Simulation summary

1. TiMo2 (P21/m), (010) surface, 4.4 Å film: DFT (PBEsol) average nearest-neighbor distance 2.507 Å, slab thickness d between the centres of the outermost atoms 2.105 Å, minimum interatomic distance 2.496 Å
2. RbKCl2 (P4/mmm), (110) surface, 19.7 Å film: DFT (PBE) average nearest-neighbor distance 3.235 Å, slab thickness d between the centres of the outermost atoms 16.54 Å, minimum interatomic distance 3.159 Å
3. LaY2(11-20) surface (P-6m2), 3.6 Å thin film: DFT (PBEsol) average nearest-neighbor distance 3.393 Å, slab thickness d between the centres of the outermost atoms 1.913 Å, minimum interatomic distance 3.358 Å
4. HfTiC(010) surface (Cmmm), 3.8 Å thin film: DFT (r2SCAN) average nearest-neighbor distance 2.154 Å, slab thickness d between the centres of the outermost atoms 2.944 Å, minimum interatomic distance 2.124 Å